First-principles data

r²SCAN+rVV10 predicts that a Cl atom (bonded to Cl, and to Ga of the surface) of intact adsorbed Cl2 on clean In0.5Ga0.5As(110) (θ = 0.69 nm⁻²) (remark: the alloy is an ordered stand-in; at best metastable, as a reacted form is lower) has a bond distance R(Cl–Cl) of 2.32 Å, a distance from adsorbate Cl to the bonded surface Ga atom of 2.36 Å and a vertical distance above the highest heavy atom of the adsorbate-free surface of 1.2 Å. LAK on r²SCAN geometries gives a Ga atom (bonded to 4 O; 3.01 Å from the defect) at an O vacancy holding one H (charge +1; as H on metal; the missing O was bonded to 4 In; nearest metals In at 2.1 Å, In at 2.3 Å, In at 2.5 Å, In at 2.6 Å and Ga at 3.3 Å) in amorphous In-Ga-Zn oxide (In:Ga:Zn = 4:1:1) (remark: such values missed their lab check; a learned potential made the glass) a NQCC C_Q for Ga-71 of 13.4 MHz. RPBE-D3(0) on r²SCAN+rVV10 geometries predicts that one Ne atom on free-standing monolayer 1H-MoS2 with a vacancy of one Mo and three of its S neighbours (cut from the upper face) (remark: r2SCAN+rVV10 missed its lab check on the few such cases measured; the defect has reconstructed, with an atom moved to another site) has a physisorption energy on the upper side, negative if bound of -0.048 eV and an adsorption energy (in its physisorption well on the way out below, negative if bound) of -0.047 eV. ωB97X-D3(BJ) predicts that the reactant complex of the gas-phase ligand exchange IrHF5 + AlH3 → IrH2F4 + AlH2F (quartet) has an entropy difference ΔS vs. free reactants (298 K, 1 bar) of -139.4 J/(mol K), a F···Al separation in the additional bonding contact between the reactants of 1.92 Å, a Mayer bond order (MBO) of the additional F–Al bond linking the reactants of 0.49, a Σq_Hirshfeld (atoms of reactant 1) of -0.12 e and a net spin population on the first reactant fragment of 2.03. PBE0-D3(BJ)//ωB97X-D3(BJ) predicts that the reactant complex of the gas-phase insertion BBr3 + GeH2 → BBr2GeH2Br (singlet) (remark: not checked against measurements) has a H(298 K) − ΣH(free reactants, 298 K) of -109.7 kJ mol⁻¹. GGA-PBEsol gives perovskite BaTiO3 with 1 In for Ti and 1 interstitial H in 8 formula units (lowest arrangement found, stress-free, space group P1, pseudocubic axes a ≤ b ≤ c, single domain at 0 K and fixed strain) (remark: the same calculation in r2SCAN+rVV10 missed its lab check; functionals disagree over twofold along one direction; the cell is polar, so this may be a frozen ferroelectric's response) a smallest principal component of the static permittivity tensor of 26.3, an intermediate principal static relative permittivity of 41.0 and a highest principal value of the static permittivity tensor of 66.5. r²SCAN predicts that an O atom (bonded to 2 Ga and 1 Zn at 1.78 to 1.94 Å) in amorphous In-Ga-Zn-O (In:Ga:Zn = 1:2:1) (pristine, quenched model 5) (remark: such values missed their lab check; a learned potential made the glass) has a ¹⁷O C_Q of 4.63 MHz and a η (EFG) of 0.57. r²SCAN predicts that an Os dopant on a Ga site in cubic gallium arsenide (total spin moment of 1 μB in the 0 charge state and 2 μB in the -1 charge state) (remark: the spin is unsure; one charge would lose its carrier to a band) has a ΔQ (0/-1) of 2.45 amu^½ Å and a max. atomic displacement, 0/-1 of 0.09 Å. r²SCAN predicts that O-site-doped In2O3 (Ia-3) with [Br]/([Br] + [O]) = 2.08% (9.5×10²⁰ cm⁻³) (periodic charge-neutral doping, pristine r2SCAN lattice constants, SOC not included) (remark: the same calculation in HSE06 missed its lab check) has an EF − E_VBM of 2.863 eV, a shift of the absorption edge to higher energy of 1.230 eV, an electron effective mass from the plasma frequency of 0.391 m_0 and an unscreened free-carrier plasma energy of 1.83 eV. LAK on r²SCAN geometries gives a Ga atom (bonded to 5 O; to 6 O without the defect; 2.33 Å from the defect) at an O vacancy with one H 2.1 Å away (charge -1; as H on metal; the missing O was bonded to 2 In, 1 Ga and 1 Zn; the metals nearest to the vacant site are In at 1.3 Å, In at 2.1 Å, Ga at 2.3 Å, Zn at 2.7 Å and Ga at 3.4 Å) in melt-quenched amorphous InGaZnO4 (quench rate 3 K/ps) (remark: such values missed their lab check; a learned potential made the glass; metals trap two of the electrons, and in HSE06 such forms are almost never as stable as charge +1) a NQCC C_Q for Ga-71 of -11.2 MHz. detailed balance with unit sticking on r²SCAN+rVV10//rev-vdW-DF2 predicts that cyclic CH(CH2CH3)CH2CH2CH2CH2 adsorbed on Al-terminated NiAl(100) (remark: the same calculation in rev-vdW-DF2 missed its lab check on binding energies) has a log₁₀ of the desorption rate coefficient in s⁻¹ at 200 °C of 11.1, a log₁₀ of the desorption rate coefficient in s⁻¹ at 300 °C of 12.0 and a log₁₀ of the desorption rate coefficient in s⁻¹ at 400 °C of 12.6. DFT-LDA predicts that a bilayer of WSiGeN4 (N-Ge-N-W-N-Si-N from the bottom) on MoSi2N4 in AbBcBbA AbBcBbA stacking (bottom-up stacking notation, uppercase anions, strained into a commensurate 1×1 cell) (remark: not checked against measurements) has a stacking energy relative to AbBcBbA BcCaCcB of 46.70 meV per unit cell, an interlayer distance between facing atomic planes of 3.567 Å and an electrostatic potential difference (vacuum above minus vacuum below) of 532.3 mV. HSE predicts that N on O's site near the interface of amorphous Al2O3 on amorphous In3GaZn2O8 (0.1 Å into the amorphous In3GaZn2O8 from interface 1, at a site bonded to 1 Al + 1 Ga + 1 In) (remark: one site in one model; the glass itself may hold the carrier; includes a wider rearrangement of the stack; an unsure charge correction; its depth differs with its charge; this method missed its lab check; includes rebonding) has a ΔQ (+3/-1) of 34.6 amu^½ Å. harmonic transition-state theory on optB88-vdW//rev-vdW-DF2 predicts that HCOOH(a) → HCO(a) + OH(a) on iodine-precovered molybdenum (321) at 5.4 I nm⁻² (slab cell with a surface area of 1.11 nm²) (remark: the same calculation in rev-vdW-DF2 missed its lab check on clean surfaces' barriers; the layer rearranges into a higher form than its reference, and a lower one may exist; any barrier to entering the layer is left out) has a base-10 logarithm of the reaction probability per incident gas molecule at 300 °C, if not blocked by the layer of -3.4. RPBE//r²SCAN+rVV10 predicts that a neutral Pb atom on Si's site in clean Si(001)-(2×1) surface with P as the topmost atomic layer (in-plane supercell area 2.36 nm²) (remark: r2SCAN+rVV10 missed its lab check; includes a rearrangement of the surface) has an E(layer 3, under a dimer row) − E(layer 9) of 0.42 eV. ωB97M-V/SMD//B3LYP-D4 predicts that the aqueous cleavage of the Si-O bond of Si(OSiH3)(OH)2-OSiH3 (a cluster model of SiO2) by H3PO4 with H3O⁺ (3 further explicit waters, etchant at 1 mol/L, its parts already together, associative path) (remark: this method missed its lab check) has an electronic energy change from the isolated reactants to the product complex of -39.8 kJ mol⁻¹. r²SCAN gives an O atom (bonded to 2 In and 2 Zn; 2.69 Å from the defect) at interstitial H (charge -1; as a hydroxyl; nearest metals Zn at 2.2 Å, In at 2.5 Å, Zn at 2.5 Å, Zn at 2.6 Å and Zn at 2.7 Å) in amorphous InZnO_x (In/Zn = 1/2) (remark: such values missed their lab check; a learned potential made the glass; it may ionize in a larger cell; metals trap two of the electrons, and in HSE06 such forms are almost never as stable as charge +1; includes a lasting rearrangement of the glass) a ¹⁷O C_Q of 2.34 MHz and a η (EFG) of 0.81. LAK + defect scattering theory predicts that the defect formed when C substituted on the Pt site rearranges in platinum silicide in Pnma, No. 62 (remark: not checked against measurements; the crystal distorts easily, so it may depend on the cell; a host atom left its site as it relaxed) has an orientationally averaged specific residual resistivity (dilute limit) of 42.1 μΩ cm per at.%. r²SCAN predicts that Be-doped Si (Fd-3m, 7.7×10²⁰ cm⁻³, 1.56 at.% substitutional Be) (periodic charge-neutral doping, pristine r2SCAN lattice constants, SOC not included) (remark: not checked against measurements) has a VBM shift upon doping, with host-core alignment of 0.212 eV, a Bloch character retained by the valence band edge of 91 %, a proportion of the VBM wavefunction residing on Be of 5.2 %, a CBM shift upon doping, with host-core alignment of 0.101 eV, a remaining spectral weight at the bottom of the conduction band of 99 % and a beryllium character of the conduction band edge of 0.5 %. r²SCAN predicts that Mg at the [1-210](10-13) STGB in hcp Ru (tilt axis [1-210], boundary plane (10-13)) (solute on the most highly compressed Ru site, 0.67 nm² of boundary per solute atom) (remark: this method missed its lab check) has an energy of the segregated solute minus that of the solute on a substitutional site in bulk Ru of -0.37 eV. r²SCAN predicts that an O atom (neighbours Ga at 1.97 Å (which has 5 O), In at 2.08 Å (5 O), In at 2.14 Å (5 O), In at 2.33 Å (7 O); 3.69 Å from the defect) at interstitial H (charge -1; as H on metal; nearest metals Ga at 1.8 Å, In at 1.9 Å, In at 3.0 Å, In at 3.6 Å and In at 3.7 Å) in amorphous InGaO_x (In/Ga = 1/1) (remark: such values missed their lab check; a learned potential made the glass; usually not the lowest form at this charge; includes a lasting rearrangement of the glass) has a ¹⁷O C_Q of 2.80 MHz and a η (EFG) of 0.63. r²SCAN+rVV10 predicts that Ruddlesden-Popper Sr5Ti4O13 with 2 La for Sr and 2 Na for Sr in 2 formula units (lowest arrangement found, stress-free, space group P1, the ideal Ruddlesden-Popper cell's axes a ≤ b) (remark: not checked against measurements; its symmetry isn't settled) has a unit cell parameter a of 3.866 Å, a lattice parameter b of 3.869 Å, a c-axis lattice constant of 35.998 Å, a Vf.u. of 269.19 Å^3, an average cation–anion–cation bond angle between linked octahedra of 167.7 ° and a largest absolute difference between a cell angle and 90° of 0.1 °. r²SCAN+rVV10 predicts that the etch step SF6(g) → 3 F (each on 1 Al) + SF3 (on 1 N) (SF6 breaking its S-F bond) on clean AlN(10-10) surface (A_cell = 0.93 nm²) (remark: charges from the smooth valence density) has an atoms-in-molecules charge on the reacting aluminum atom in the transition structure of 2.40 e, an atoms-in-molecules charge on the reacting nitrogen atom in the transition structure of -2.30 e, an atoms-in-molecules charge on the reacting sulfur atom in the transition structure of 3.55 e and an atoms-in-molecules charge on the reacting fluorine atom in the transition structure of -0.66 e. HSE06 ΔSCF on r²SCAN+rVV10 geometries predicts that an F atom (bonded to Si of the surface) of reacted XeF2 (split into Xe (with no bond to the surface), F (on Ge and Si) and F (on Si)) on Si0.5Ge0.5(100)-(2×1), with one Cl on each dimer atom (coverage 0.82 per nm²) (remark: not checked against measurements; one random arrangement of the alloy; other products may be lower) has a F 1s core-level shift (CLS) from the line of F bound to Xe in gas-phase XeF2 of -0.56 eV. optB88-vdW//rev-vdW-DF2 gives scission of surface-bound CH3CH into surface-bound CH3 and CH on Ir(100) (remark: not checked against measurements) a reaction energy with each species adsorbed separately of -0.38 eV. r²SCAN gives a defect pair of a vacancy on the O sublattice and a Si dopant on an Y site in cubic yttrium oxide in Ia-3, No. 206 (charge +2, C1 symmetry, atom: the defect's Si, with 4 O as neighbours) a largest wavenumber from the one-atom partial Hessian (rest of the lattice frozen) of 600 cm⁻¹, a ν̃_E (intermediate-stiffness axis, all other atoms fixed) of 581 cm⁻¹ and an Einstein wavenumber along the softest principal axis (all other atoms fixed) of 555 cm⁻¹. HSE06 on r²SCAN geometries gives an H atom (of a hydroxyl; nearest O at 0.979 and 1.86 Å; its O has In at 2.07 Å (which has 6 O), In at 2.17 Å (5 O)) at interstitial H (charge +1; as a hydroxyl; nearest metals In at 2.5 Å, In at 2.5 Å, In at 2.7 Å, Zn at 3.0 Å and In at 3.3 Å) in amorphous In-Ga-Zn-O (In:Ga:Zn = 2:1:2) (remark: such values missed their lab check, which had only other elements; a learned potential made the glass) a ²H quadrupolar coupling constant (C_Q) of 0.250 MHz and a η (EFG) of 0.05. r²SCAN predicts that a defect pair of a vacancy on the O sublattice and an Y dopant on a Zr site in ordered Hf0.5Zr0.5O2 in Pc, No. 7 (chemically ordered alloy, most stable configuration at every charge state) (remark: the supercell may bias an open shell's anisotropy; not checked against measurements) has a dE_f/dε_∥ ((001) biaxial strain, tension positive, charge state +2, EF = E_VBM) of -45 meV/% and a first derivative of the defect formation energy with respect to tensile strain, [100] uniaxial stress, q = +2, Fermi level pinned at the top of the valence band of -2 meV/%. r²SCAN+rVV10 + harmonic transition-state theory on rescaled rev-vdW-DF2 geometries and vibrations gives inward H transport at the tetragonal MoSi2(110) surface terminated by both Mo and Si (adsorbed hydrogen at 9.3 atoms/nm² (5 per cell), the least strongly bound atom entering from its preferred surface site to the preferred site 0–2.15 Å deep, co-adsorbates left on the surface, classical over-barrier hopping without tunneling) (remark: not checked against measurements; metastable, as a structure with two adatoms bonded lies lower) a log₁₀(k/s⁻¹) at 200 °C of -1.8, a log₁₀(k/s⁻¹) at 300 °C of 0.8 and a log₁₀(k/s⁻¹) at 400 °C of 2.6. rev-vdW-DF2 predicts that scission of Al(CH3)I2* into AlI2* and CH3* on Al-terminated ZrAl3 (110) in the D0₂₃ (ZrAl3-type) structure (remark: this method puts whole depositions too far uphill) has a reaction energy with each species adsorbed separately of 0.00 eV. RPBE on r²SCAN geometries gives W diffusion by exchange with a vacancy in titanium monosilicide in Pnma, No. 62 (on the Ti site, paired with a V_Ti, axes b < c < a) (remark: not checked against measurements; activation energies built on it missed their lab check) a migration barrier Em (∥ [010]) of 3.79 eV, an upper bound on the migration barrier for three-dimensional diffusion of 3.97 eV and a peak energy of the highest impurity–vacancy exchange step, measured from the most strongly bound impurity–vacancy pair of 3.79 eV. PBE0-D3(BJ)/SMD//B3LYP-D4 gives the aqueous cleavage of the Si-O bond of Si(C(CH3)3)(OH)2-OSiH3 (a cluster model of a low-k film or a silane's monolayer) by HF2⁻ (3 further explicit waters, etchant at 1 mol/L, associative path) (remark: this method missed its lab check) a ΔG of the reactant complex vs. separated reactants (25 °C) of 12.0 kJ mol⁻¹, a ΔG of TS1 for Si-F bond formation at 25 °C with respect to the separate reactants of 77.8 kJ mol⁻¹, a ΔG(separated reactants → intermediate adduct) at 25 °C of 63.6 kJ mol⁻¹, a Gibbs free energy ΔG at 25 °C of the second transition state, in which the Si–O bond breaks and H is transferred, referenced to infinitely separated reactants of 67.6 kJ mol⁻¹ and a ΔG of the product complex vs. separated reactants (25 °C) of 6.1 kJ mol⁻¹.